First-principles data

compound, case, theory, remark, result
am-InGaZnO₄, "O atom (bonded to 2 In, 1 Ga and 1 Zn; 3.36 Å from the defect) at interstitial H (charge -1; as a hydroxyl; nearest metals Zn at 2.3 Å, Ga at 2.5 Å, Zn at 2.8 Å, Ga at 2.9 Å and Ga at 3.2 Å)", LAK on r²SCAN geometries, "such values missed their lab check; a learned potential made the glass; it may ionize in a larger cell; metals trap two of the electrons, and in HSE06 such forms are almost never as stable as charge +1; includes a lasting rearrangement of the glass", quadrupole coupling C_Q of ¹⁷O 0.91 MHz
a-In–Ga–Zn–O with cation ratio In:Ga:Zn = 2:1:1, "O atom (neighbours Zn at 1.86 Å (which has 4 O), In at 2.09 Å (5 O), In at 2.11 Å (6 O); 3.68 Å from the defect) at interstitial H (charge -1; as H on metal; nearest metals In at 1.8 Å, Ga at 2.4 Å, In at 2.6 Å, In at 3.2 Å and Zn at 3.4 Å)", r²SCAN, such values missed their lab check; a learned potential made the glass; usually not the lowest form at this charge; includes a lasting rearrangement of the glass, quadrupole coupling C_Q of ¹⁷O 4.72 MHz; field-gradient asymmetry η 0.56
a-In–Ga–Zn–O with cation ratio In:Ga:Zn = 2:1:2, "O atom (bonded to 1 In and 3 Zn; 3.17 Å from the defect) at an O vacancy holding one H (charge -1; as H on metal; the missing O was bonded to 2 In and 2 Zn; nearest metals Zn at 2.0 Å, In at 2.1 Å, In at 2.3 Å, Zn at 2.4 Å and Ga at 2.7 Å)", r²SCAN, "such values missed their lab check; a learned potential made the glass; it may ionize in a larger cell; metals trap two of the electrons, and in HSE06 such forms are almost never as stable as charge +1", quadrupole coupling C_Q of ¹⁷O 1.47 MHz; field-gradient asymmetry η 0.50
a-In–Ga–Zn–O with cation ratio In:Ga:Zn = 3:1:2, "O atom (bonded to 2 In and 1 Ga; 3.16 Å from the defect) at an O vacancy (charge 0; the missing O was bonded to 3 In and 1 Zn; nearest metals Zn at 1.6 Å, In at 1.9 Å, In at 2.5 Å, In at 2.9 Å and In at 3.1 Å)", r²SCAN, such values missed their lab check; a learned potential made the glass; it may ionize in a larger cell, quadrupole coupling C_Q of ¹⁷O 4.20 MHz; field-gradient asymmetry η 0.04
a-In–Ga–Zn–O with cation ratio In:Ga:Zn = 1:3:6, "O atom (neighbours Zn at 1.86 Å (which has 3 O), Zn at 2.00 Å (4 O), Zn at 2.03 Å (4 O), In at 2.17 Å (5 O); 2.91 Å from the defect) at an O vacancy holding one H (charge +1; as H on metal; the missing O was bonded to 1 In and 2 Zn; nearest metals Zn at 1.9 Å, In at 2.1 Å, Zn at 2.4 Å, Zn at 3.0 Å and Zn at 3.0 Å)", HSE06 on r²SCAN geometries, such values missed their lab check; a learned potential made the glass, quadrupole coupling C_Q of ¹⁷O -2.01 MHz; field-gradient asymmetry η 0.67
amorphous In-Ga-Zn oxide (In:Ga:Zn = 1:1:4), "O atom (bonded to 1 Ga and 3 Zn; 3.63 Å from the defect) at an O vacancy holding two H (charge 0; as two H on metals; the missing O was bonded to 2 Ga and 1 Zn; nearest metals Zn at 1.9 Å, Ga at 1.9 Å, Ga at 2.1 Å, Ga at 3.0 Å and Ga at 3.1 Å)", LAK on r²SCAN geometries, such values missed their lab check; a learned potential made the glass; includes a lasting rearrangement of the glass, quadrupole coupling C_Q of ¹⁷O 2.88 MHz
amorphous In-Ga oxide (In:Ga = 2:1), "O atom (bonded to 3 In and 1 Ga; 3.76 Å from the defect) at an O vacancy (charge 0; the missing O was bonded to 4 In; nearest metals In at 1.9 Å, In at 2.1 Å, In at 2.2 Å, In at 2.6 Å and In at 3.6 Å)", HSE06 on r²SCAN geometries, such values missed their lab check; a learned potential made the glass; it may ionize in a larger cell, quadrupole coupling C_Q of ¹⁷O -2.17 MHz
a-In–Ga–Zn–O with cation ratio In:Ga:Zn = 4:1:1, "O atom (bonded to 3 In and 1 Zn at 1.93 to 2.49 Å), defect-free, quenched sample 4", r²SCAN, such values missed their lab check; a learned potential made the glass, quadrupole coupling C_Q of ¹⁷O 1.50 MHz; field-gradient asymmetry η 0.51
amorphous In-Ga oxide (In:Ga = 1:2), "O atom (bonded to 3 In and 1 Ga at 1.94 to 2.27 Å), defect-free, quenched sample 2", LAK on r²SCAN geometries, such values missed their lab check; a learned potential made the glass, quadrupole coupling C_Q of ¹⁷O -2.13 MHz
amorphous In-Ga-Zn oxide (In:Ga:Zn = 3:1:1), "O atom (bonded to 4 In; 3.00 Å from the defect) at an O vacancy holding two H (charge 0; as two H on metals; the missing O was bonded to 2 In and 2 Zn; nearest metals Zn at 1.9 Å, In at 2.2 Å, Zn at 2.5 Å, In at 2.5 Å and Zn at 3.0 Å)", HSE06 on r²SCAN geometries, such values missed their lab check; a learned potential made the glass, quadrupole coupling C_Q of ¹⁷O 1.64 MHz
am-Ga₂O₃, "O atom (bonded to 3 Ga; 3.62 Å from the defect) at an O vacancy holding one H (charge -1; as H on metal; the missing O was bonded to 4 Ga; nearest metals Ga at 1.2 Å, Ga at 1.5 Å, Ga at 3.2 Å, Ga at 3.4 Å and Ga at 3.4 Å)", LAK on r²SCAN geometries, "such values missed their lab check; a learned potential made the glass; metals trap two of the electrons, and in HSE06 such forms are almost never as stable as charge +1", quadrupole coupling C_Q of ¹⁷O 4.03 MHz
amorphous oxide of In and Ga in the atomic ratio 1:1, "O atom (bonded to 1 In and 2 Ga at 1.84 to 2.19 Å), defect-free, quenched sample 3", r²SCAN, such values missed their lab check; a learned potential made the glass, quadrupole coupling C_Q of ¹⁷O 5.01 MHz; field-gradient asymmetry η 0.31
a-In–Ga–Zn–O with cation ratio In:Ga:Zn = 10:1:1, "O atom (bonded to 4 In; 3.15 Å from the defect) at an O vacancy (charge 0; the missing O was bonded to 3 In; nearest metals In at 1.8 Å, In at 1.8 Å, In at 3.0 Å, In at 3.2 Å and In at 3.5 Å)", HSE06 on r²SCAN geometries, such values missed their lab check; a learned potential made the glass, quadrupole coupling C_Q of ¹⁷O 3.46 MHz
amorphous oxide of In and Zn in the atomic ratio 1:3, "O atom (bonded to 1 In and 3 Zn at 2.01 to 2.18 Å), defect-free, quenched sample 4", r²SCAN with semicore states, such values missed their lab check; a learned potential made the glass, quadrupole coupling C_Q of ¹⁷O -1.73 MHz
amorphous oxide of Ga and Zn in the atomic ratio 5:1, "O atom (of a hydroxyl; neighbours Ga at 1.96 Å (which has 5 O), Ga at 2.02 Å (5 O), Ga at 2.30 Å (5 O); H at 0.974 Å; 0.97 Å from the defect) at interstitial H (charge -1; as a hydroxyl; nearest metals Ga at 2.5 Å, Ga at 2.6 Å, Ga at 2.6 Å, Ga at 2.7 Å and Ga at 2.8 Å)", r²SCAN, "such values missed their lab check; a learned potential made the glass; metals trap two of the electrons, and in HSE06 such forms are almost never as stable as charge +1", quadrupole coupling C_Q of ¹⁷O -6.89 MHz; field-gradient asymmetry η 0.35
amorphous oxide of In and Zn in the atomic ratio 1:1, "O atom (bonded to 1 In and 3 Zn; 3.10 Å from the defect) at interstitial H (charge -1; as a hydroxyl; nearest metals Zn at 2.4 Å, Zn at 2.6 Å, Zn at 2.7 Å, Zn at 2.7 Å and Zn at 2.9 Å)", HSE06 on r²SCAN geometries, "such values missed their lab check; a learned potential made the glass; it may ionize in a larger cell; metals trap two of the electrons, and in HSE06 such forms are almost never as stable as charge +1; includes a lasting rearrangement of the glass", quadrupole coupling C_Q of ¹⁷O -1.62 MHz